Calculated properties

Within rev-vdW-DF2, ordered ZrSe<sub>0.75</sub>S<sub>0.25</sub> in No. 221 is found to have a ΔE<sub>f</sub> of -1.17 eV/atom.